Calculated properties

When Nb₆P₂N in C2/m is calculated with DFT-r2SCAN, the colour CIELAB (L*) is 79, the colour CIELAB (a*) is 1, the colour CIELAB (b*) is 1 and the colour CIELAB (C*) is 2. When LaEu₂SnN in P4/mmm is calculated with r2SCAN+rVV10, the colour CIELAB (L*) is 69, the colour CIELAB (a*) is 2, the colour CIELAB (b*) is -1 and the colour CIELAB (C*) is 3. When Rh₃Bi₂As in Cmc2₁ is calculated with DFT-r2SCAN, the colour CIELAB (L*) is 78, the colour CIELAB (a*) is 0.00, the colour CIELAB (b*) is 0.00 and the colour CIELAB (C*) is 0.00. We ran DFT-r2SCAN on CaNiZnGe₂ in I4̄m2 and found that its colour CIELAB (L*) is 70, its colour CIELAB (a*) is 0.00, its colour CIELAB (b*) is -11 and its colour CIELAB (C*) is 11. When Au6ZnIn in Fmmm is calculated with DFT-r2SCAN, the colour CIELAB (L*) is 90, the colour CIELAB (a*) is -3, the colour CIELAB (b*) is 21 and the colour CIELAB (C*) is 21. We ran DFT-r2SCAN on La₅IrSn₂ in Pbam and found that its colour CIELAB (L*) is 73, its colour CIELAB (a*) is 0.00, its colour CIELAB (b*) is 4 and its colour CIELAB (C*) is 4. When HfTiN in Pmn2₁ is calculated with DFT-r2SCAN, the colour CIELAB (L*) is 75, the colour CIELAB (a*) is 0.00, the colour CIELAB (b*) is -1 and the colour CIELAB (C*) is 1. We ran DFT-r2SCAN on Pd8Te2Se in C2/m and found that its colour CIELAB (L*) is 77, its colour CIELAB (a*) is 0.00, its colour CIELAB (b*) is 2 and its colour CIELAB (C*) is 2. When LaNi₂RuB in P4/mmm is calculated with DFT-r2SCAN, the colour CIELAB (L*) is 79, the colour CIELAB (a*) is 0.00, the colour CIELAB (b*) is 1 and the colour CIELAB (C*) is 1. We ran DFT-r2SCAN on Hf3Ni2Si4 in C2/m and found that its colour CIELAB (L*) is 76, its colour CIELAB (a*) is 0.00, its colour CIELAB (b*) is 3 and its colour CIELAB (C*) is 3. When Y₂HfPt₄Ga₃ in P4̄m2 is calculated with DFT-r2SCAN, the colour CIELAB (L*) is 75, the colour CIELAB (a*) is -3, the colour CIELAB (b*) is 5 and the colour CIELAB (C*) is 6. We ran DFT-r2SCAN on Ni₂Cu in P3̄m1 and found that its colour CIELAB (L*) is 85, its colour CIELAB (a*) is 0.00, its colour CIELAB (b*) is 5 and its colour CIELAB (C*) is 5. We ran DFT-r2SCAN on Li₂B₂₄C in P4̄n2 and found that its colour CIELAB (L*) is 49, its colour CIELAB (a*) is 7, its colour CIELAB (b*) is 4 and its colour CIELAB (C*) is 8. When SrZn₃In in I4mm is calculated with DFT-r2SCAN, the colour CIELAB (L*) is 85, the colour CIELAB (a*) is -7, the colour CIELAB (b*) is 13 and the colour CIELAB (C*) is 15. When Au6In in P4/mmm is calculated with DFT-r2SCAN, the colour CIELAB (L*) is 89, the colour CIELAB (a*) is 2, the colour CIELAB (b*) is 20 and the colour CIELAB (C*) is 20. When Sr2MgIr in R3m is calculated with r2SCAN+rVV10, the colour CIELAB (L*) is 75, the colour CIELAB (a*) is 8, the colour CIELAB (b*) is -1 and the colour CIELAB (C*) is 8. When Ni2PdGa2 in P4/mbm is calculated with DFT-r2SCAN, the colour CIELAB (L*) is 73, the colour CIELAB (a*) is 3, the colour CIELAB (b*) is 2 and the colour CIELAB (C*) is 3. When Y3Mg3RhAl2 in P-62m is calculated with DFT-r2SCAN, the colour CIELAB (L*) is 83, the colour CIELAB (a*) is -4, the colour CIELAB (b*) is 16 and the colour CIELAB (C*) is 16. We ran DFT-r2SCAN on Ni₇GeP₂ in I4/mmm and found that its colour CIELAB (L*) is 80, its colour CIELAB (a*) is 0.00, its colour CIELAB (b*) is 5 and its colour CIELAB (C*) is 5. When CaAu4Ga2Al in R-3m is calculated with DFT-r2SCAN, the colour CIELAB (L*) is 86, the colour CIELAB (a*) is -2, the colour CIELAB (b*) is 1 and the colour CIELAB (C*) is 2. We ran DFT-r2SCAN on YPtAl₃ in P2₁/m and found that its colour CIELAB (L*) is 79, its colour CIELAB (a*) is -1, its colour CIELAB (b*) is 4 and its colour CIELAB (C*) is 5. When Li2ZnSn in Fm-3m is calculated with DFT-r2SCAN, the colour CIELAB (L*) is 91, the colour CIELAB (a*) is -2, the colour CIELAB (b*) is 0.00 and the colour CIELAB (C*) is 2. When Y₆TeS₁₂ in R3̄ is calculated with DFT-r2SCAN, the colour CIELAB (L*) is 51, the colour CIELAB (a*) is 3, the colour CIELAB (b*) is -11 and the colour CIELAB (C*) is 11. We ran DFT-r2SCAN on Pd₁₅PtSn₄ in P4/mmm and found that its colour CIELAB (L*) is 84, its colour CIELAB (a*) is -2, its colour CIELAB (b*) is 3 and its colour CIELAB (C*) is 4.